DFT results

Crystal & Symmetry & Method & Result \\
\hline
monoclinic Nb$_6$C$_5$ & - & r2SCAN & ρ 7.62 g/cm³; signed distance to the hull of all other phases (positive above) -66 meV per atom; cohesive energy of the solid 7.66 eV atom⁻¹; DOS at E$_F$ 0.36 per eV per atom \\
BaNb$_2$O$_5$ & Cmmm, no. 65 & r2SCAN & E$_f$ -3.0 eV atom⁻¹ \\